Computed values

We ran r2SCAN + SOC on monoclinic ScTlF4 [C2/c] and found that its magnitude of the valence-band spin splitting is 0.00 meV, its valence-band spin-splitting coefficient α is 0.00 eV Å, its conduction band spin-splitting energy is 0.00 meV and its k-linear conduction-band spin-splitting coefficient is 0.00 eV Å.